Computed values

LAK ΔSCF on r²SCAN geometries gives a Ga atom (with a share of the trapped electrons; neighbours O at 1.86, 1.88 and 1.96 Å; nearest metal In at 2.78 Å; 1.81 Å from the defect) at an O vacancy (charge 0; the missing O was bonded to 2 In and 1 Ga; nearest metals In at 1.7 Å, Ga at 1.8 Å, In at 2.6 Å, Zn at 3.7 Å and Ga at 3.8 Å) in amorphous indium gallium zinc oxide with an atomic ratio of In:Ga:Zn = 10:1:1 (remark: not checked against measurements; a learned potential made the glass) a Ga 2p chemical shift in binding energy, referenced to the average of all Ga sites in the defect-free film of 0.14 eV.
r²SCAN gives an O atom (bonded to 2 In, 1 Ga and 1 Zn; 2.51 Å from the defect) at interstitial H (charge -1; as a hydroxyl; nearest metals Zn at 2.4 Å, In at 2.5 Å, Zn at 2.7 Å, In at 2.8 Å and In at 3.0 Å) in amorphous In-Ga-Zn oxide (In:Ga:Zn = 4:1:1) (remark: not checked against measurements; a learned potential made the glass; it may ionize in a larger cell; metals trap two of the electrons, and in HSE06 such forms are almost never as stable as charge +1; without the cell's charged background, about 0.2 eV higher per unit of positive charge; with the core hole its sign may differ) an O 1s binding energy shift without final-state effects, relative to the O average in the defect-free film of 0.43 eV and an initial-state O 1s core-level binding energy shift relative to the same atom in the defect-free structure of 0.01 eV.
r²SCAN predicts that a Zn atom (bonded to 5 O; 2.35 Å from the defect) at interstitial H (charge -1; as a hydroxyl; nearest metals Zn at 2.2 Å, Zn at 2.4 Å, Zn at 2.5 Å, In at 3.0 Å and In at 3.1 Å) in amorphous In-Ga-Zn oxide (In:Ga:Zn = 3:2:1) (remark: such values missed their lab check; a learned potential made the glass; the structure isn't a minimum in HSE06; it may ionize in a larger cell; metals trap two of the electrons, and in HSE06 such forms are almost never as stable as charge +1) has a zinc-67 quadrupolar coupling C_Q of 15.9 MHz and an electric field gradient asymmetry parameter of 0.66.
rev-vdW-DF2 on r²SCAN+rVV10 geometries predicts that one Kr atom in a-Ta₂O₅ (remark: not checked against measurements; a learned potential made the glass; in some cells one of the path's saddles is unconfirmed, so the barrier may be too low, or the energy may include a settling of the glass) has a median activation energy of permeability for 5 model cells (peak of the lowest-barrier path across the glass, gas-phase reference) of 3.82 eV and a median of E_TS − E_min for diffusion over 5 cells (TS: highest point of the easiest path through the glass, min: lowest-energy site) of 3.29 eV.
LAK with a full core hole on r²SCAN geometries predicts that an O atom (neighbours Ga at 1.85 Å (which has 4 O), Ga at 2.01 Å (5 O), In at 2.08 Å (5 O)) in a-InGaZnO₄ (cooling rate 270 K/ps) (defect-free, quenched sample 8, 1 eV broadening, energy scale calibrated to ZnO's measured peak) (remark: not checked against measurements; a learned potential made the glass) has a cross section at the 1st of 2 maxima in the O K-edge NEXAFS spectrum of 1.30 Mb and a peak absorption cross section at the oxygen K edge (2nd peak out of 2) of 0.43 Mb.
r²SCAN on HSE06 geometries gives substitutional Cr on the Zr site in monoclinic zirconia [P2₁/c] (charge -1, spin 3/2, about C1 symmetry, nucleus: Zr with 7 O at 2.05 to 2.31 Å, 3.3 Å from the atom with the most spin) (remark: not checked against measurements) a ⁹¹Zr quadrupole coupling constant C_Q of -28.2 MHz.
r²SCAN+rVV10 predicts that the reaction O-GaCl2* + H2O → O-GaCl(OH)* + HCl (co-reactant's ligand exchange; following O-H* + GaCl3 → O-GaCl2* + HCl; the grafted Ga is bonded to one O and one OH of the surface) on hydroxylated bixbyite In₂O₃(111), OH_br density = 3.4 nm⁻² (br = bridging) (1.78 nm² cell) has a difference in zero-point energy between the transition state and the adsorbed state of -0.15 eV, a zero-point vibrational energy (ZPVE) correction to the TS energy, relative to the separated reactants of -0.03 eV, a change in zero-point energy on adsorption, before reaction of 0.12 eV and a ZPE contribution to the overall reaction energy, with reactants and products both at infinite separation of -0.06 eV.
optB88-vdW//rev-vdW-DF2 predicts that the reaction Rh(hfac)(CO)2* → Rh(hfac)(CO)* + CO* on Rh(111) precovered with 10.2 Si per nm² (1.57 nm² cell, hfac: hexafluoroacetylacetonate) (remark: the same calculation in rev-vdW-DF2 missed its lab check on clean surfaces' barriers; the barrier may be too high, as the path starts above the reactants' lowest state) has an E_TS − E(gas-phase reactant) of -1.91 eV.
RPBE + harmonic transition-state theory on rescaled r²SCAN geometries and vibrations gives Bᵢ migration in Ti₂N (dititanium nitride) [P4₂/mnm] (in the fastest direction, along [001], under 1 bar each of B2H6 and H2, as if the solution stayed dilute and no compound formed) (remark: not checked against measurements; one saddle of the network is mostly a move of host atoms, with an assumed prefactor; beyond the dilute limit, so only a formal value) a log10 permeability in atoms/(m·s) at 400 °C of 19.3 and a log10 permeability in atoms/(m·s) at 800 °C of 22.4.
r²SCAN+rVV10 predicts that antipolar orthorhombic (Pbca) HfO2 with Sr on 6.25% of the cation sites and Ta on 12.5% of the cation sites (stress-free, one quasi-random Hf26Ta4Sr2O64 cell) has a crystal volume per cation-sublattice site of 33.22 Å^3.
G0W0@ωB97X-D3(BJ)//ωB97X-D3(BJ) predicts that gaseous GaH2(NEtMe) (name: (ethylmethylamido)dihydridogallium) has a binding energy of the occupied level numbered 1 from the HOMO, degenerate sets counted once of 8.5 eV.
GGA-PBEsol gives non-polar orthorhombic (Pbcn) ZrO2 with N on 3.12% of the anion sites and Cl on 3.12% of the anion sites (stress-free, Zr32O60N2Cl2 cell) (remark: not checked against measurements) a relative energy with respect to the ferroelectric Pca2_1 phase of 65.8 meV per formula unit.
r²SCAN+rVV10//rev-vdW-DF2 predicts that adsorbed Si₃H₈ splitting into adsorbed SiH₃SiH₂ and adsorbed SiH₃ on the Si-terminated (101̄2) facet of NbSi₂, precovered with 3.9 N(CH₃)₂ nm⁻² (1.53 nm² cell) (remark: the same calculation in rev-vdW-DF2 missed its lab check on clean surfaces' barriers; the surface itself rearranges; the layer rearranges into a higher form than its reference, and a lower one may exist; any barrier to entering the layer is left out; only an estimate, as no saddle converged) has an E_TS − E(gas-phase reactant) of 0.06 eV.
transition-state theory with Eckart tunneling on r²SCAN-D4//ωB97X-D3(BJ) predicts that the gas-phase ligand redistribution reaction Si(CH₃)₃(N(CH₃)₂) + SiCl(CH₃)₃ → SiCl(CH₃)₂(N(CH₃)₂) + Si(CH₃)₄ (remark: not checked against measurements) has a log10 of the high-pressure-limit rate constant (cm³ molecule⁻¹ s⁻¹) at 100 °C of -45.4, a log10 of the high-pressure-limit rate constant (cm³ molecule⁻¹ s⁻¹) at 200 °C of -39.1, a log10 of the high-pressure-limit rate constant (cm³ molecule⁻¹ s⁻¹) at 300 °C of -35.0 and a log10 of the high-pressure-limit rate constant (cm³ molecule⁻¹ s⁻¹) at 400 °C of -32.2.
HSE gives the fluorine–oxygen-vacancy complex in the vicinity of the Si(001)–HfO₂ interface (1.1 Å into the amorphous HfO2 from interface 1, the upper (001) face of Si against HfO2) (remark: one site in one model; includes a wider rearrangement of the stack; this method missed its lab check) an E_t − E_v (+1/-1), Si of 1.05 eV.
GGA-PBEsol gives Sb randomly substituted for W in W (tungsten) [Im3̄m] (12.0 per 100 lattice sites) a N(E_F) of 0.47 states/(eV atom).
PBEsol ΔSCF on r²SCAN+rVV10 geometries predicts that a C atom (bonded to 2 H, C and Al; one of 3 alike) of intact adsorbed AlEt3 on NH₂/NH₃-terminated AlN(0001) (3:1, one adsorbate on each top Al atom) (coverage 1.00 per nm²) (remark: not checked against measurements; the slab has an unscreened polarization field) has a XPS chemical shift of C 1s with respect to C bound to 2 H, C and Al in gaseous triethylaluminium of -2.29 eV.
PBE0-D3(BJ)//ωB97X-D3(BJ) gives the gas-phase formation of In(CH₃)Cl₂ and CH₄ from In(CH₃)₂Cl and HCl by protonolysis a 298 K reaction enthalpy of -130.4 kJ mol⁻¹.
r²SCAN predicts that In at the Σ7 (0001) twist GB in hcp Ru (substituting for Ru 1.1 Å from the boundary plane, one solute atom per 1.33 nm²) (remark: this method missed its lab check) has a solute segregation energy, referenced to a substitutional site in bulk Ru (negative values favour segregation) of -0.73 eV.
binary-encounter-Bethe (BEB) theory on G0W0 levels//ωB97X-D3(BJ) gives gaseous BHMeCl (name: chloro(methyl)borane) (remark: this method missed its lab check) a maximum total electron-impact ionization cross section of 8.80 Å².
r²SCAN gives an O atom (bonded to 2 In and 1 Zn; to 3 In and 1 Zn without the defect; 3.02 Å from the defect) at interstitial H (charge +1; as a hydroxyl; nearest metals Zn at 2.2 Å, In at 2.5 Å, Zn at 2.5 Å, In at 2.5 Å and In at 2.6 Å) in amorphous In-Ga-Zn oxide (In:Ga:Zn = 5:1:6) (remark: such values missed their lab check; a learned potential made the glass) a ¹⁷O quadrupolar coupling constant C_Q of 3.14 MHz and an electric field gradient asymmetry parameter of 0.47.
r²SCAN+rVV10 gives a short-circuited WN(0001)/Al₀.₈₆Sc₀.₁₄N(0001)/WN(0001) capacitor with a wurtzite film and N-terminated electrodes (8 cation planes thick, ordered alloy with zigzag chains of the rarer cation, NiAs-type WN strained to fit the film, abrupt single-domain model, planes counted from the interface that the polarization points away from) (remark: not checked against measurements; an electrode reconstructed) a N(E_F) in cation plane 1 of 0.0069 per eV per cation, a N(E_F) in cation plane 2 of 0.015 per eV per cation, a N(E_F) in cation plane 3 of 0.0018 per eV per cation, a N(E_F) in cation plane 4 of 0.00028 per eV per cation, a N(E_F) in cation plane 5 of 0.00014 per eV per cation and a N(E_F) in cation plane 6 of 0.00024 per eV per cation.
r²SCAN gives V_Ga at the Ga core of the vacancy-type Frank partial in GaAs (gallium arsenide) [F4̄3m] (Burgers vector 1/3⟨111⟩, line along ⟨110⟩, fault plane (111), lowest core structure found, one defect per 16.0 Å of line) (remark: this method missed its lab check in Si; includes the potential of a charged line, which depends on the cell; may include the metastable core's own relaxation) a binding energy to the dislocation (positive = attractive) at a Fermi level 0.09 eV above the VBM of 2.85 eV and a binding energy to the dislocation (positive = attractive) at a Fermi level 0.85 eV above the VBM of 2.00 eV.
DFT-LDA gives o-ZrO₂ (Pca2_1) anion-codoped with N (1.56% of the anion sites) and Cl (1.56% of the anion sites) (stress-free, Zr32O62NCl cell) a mean static relative permittivity at constant strain of 24.8, a static dielectric constant along the long a axis at fixed strain of 21.7, a static relative permittivity ε_r along the b axis at constant strain of 26.7 and a low-frequency dielectric constant along [001], the polar axis, at constant strain of 26.1.
harmonic transition-state theory on optB88-vdW//rev-vdW-DF2 predicts that the SiCl₃–Cl bond-breaking step SiCl₄* → SiCl₃* + Cl* on Si-terminated t-MoSi₂(112) with 4.0 N(CH₃)₂ nm⁻² preadsorbed (1.24 nm² cell) (remark: the same calculation in rev-vdW-DF2 missed its lab check on clean surfaces' barriers; the barrier may be too low, as DFT didn't follow the whole path; may be too fast, as any rise to the separated fragments isn't counted) has a log10 of the forward rate constant in s⁻¹ at 200 °C of 4.6, a log10 of the forward rate constant in s⁻¹ at 300 °C of 6.1, a log10 of the forward rate constant in s⁻¹ at 400 °C of 7.2 and a log10 of the reactive sticking coefficient at 300 °C, neglecting site blocking by the layer of -5.4.
HSE06 (relaxed in HSE06) gives H_O (one H on an O site) in amorphous In-Si-Zn oxide with In:Si:Zn = 3:1:2 (remark: a learned potential made the glass; not checked against measurements; the RPA puts such levels lower in energy; some of its traps are shallow in r2SCAN, and may ionise in a larger cell; at some sites another trap is over 1 eV lower) a transition energy E(+1/-1), standard deviation over sites of 0.22 eV and a site-to-site variation (standard deviation) of the +1/-1 level, after any energetically favourable hop at each charge of 0.20 eV.
optB88-vdW//rev-vdW-DF2 gives the reaction SiH3Cl* → SiH2Cl* + H* on Co/Si-terminated CoSi(100) precovered with 3.4 CH2CHCH2 per nm² (1.17 nm² cell) (remark: the same calculation in rev-vdW-DF2 missed its lab check on clean surfaces' barriers; the layer rearranges into a higher form than its reference, and a lower one may exist; it may split as it lands) a barrier height from the adsorbed reactant to the transition state of 0.20 eV.
r²SCAN ΔSCF gives substitutional Au paired with a Li interstitial in Si (silicon) (charge -2, atom: Au with 4 Si at 2.33 to 2.40 Å and 1 Li at 2.40 Å, part of the defect) (remark: such values missed their lab check, which had only other elements; the reference defect: the ground state's spin is unsure; one k-point can split like atoms by about 0.3 eV; the frozen core may make Au's shifts too large) an initial-state Au 4f binding-energy shift with respect to the Au_Si defect with charge -1 of -0.90 eV.
HSE06 ΔSCF on r²SCAN geometries predicts that substitutional F on the O site paired with a vacant O site in zircon-type hafnium silicate (charge +3, atom: O with 2 Si at 1.70 to 1.72 Å and 2 Hf at 2.35 to 2.52 Å, 1.7 Å from the defect) (remark: such values missed their lab check) has an O 1s XPS chemical shift relative to the defect-free host of 3.00 eV.
rev-vdW-DF2//r²SCAN+rVV10 predicts that the ligand transfer F* + AlF(CH3)2 → CH3* + AlF2(CH3), which hands CH3 to a top Zn atom (originally bonded to 4 F and 1 O) on fluorinated wurtzite ZnO (101̄0) surface with an F coverage of 11.9 nm⁻² (1.34 nm² cell) (remark: not checked against measurements; the surface is metastable, as it has a lower form) has an adsorption energy before reaction (negative if bound) of -1.44 eV, a reaction energy from the separated reactants to the separated products of -0.50 eV, a reaction energy with products still adsorbed, relative to the separated reactants of -1.90 eV, a desorption energy of the volatile product of 1.40 eV and a net reaction energy including product desorption, relative to the separated reactants, for the lowest-energy surface form found of -0.69 eV.
TASK predicts that In_Hf near the a-HfO₂/a-InGaZnO₄ interface (1.5 Å into the amorphous HfO2 from interface 1, at a site bonded to 6 O) (remark: one site in one model; one charge is only metastable; the same calculation in HSE06 missed its lab check) has a 0/-1 trap level above the valence band edge of amorphous InGaZnO₄ of -0.14 eV.
HISS gives N_O near the a-HfO₂/a-InGa₃Zn₂O₈ interface (0.6 Å into the amorphous InGa3Zn2O8 from interface 1) (remark: one site in one model; a metastable level in HSE06; the glass itself may hold the carrier; the same calculation in HSE06 missed its lab check) a 0/-1 trap level above the valence band edge of amorphous InGa₃Zn₂O₈ of 3.11 eV.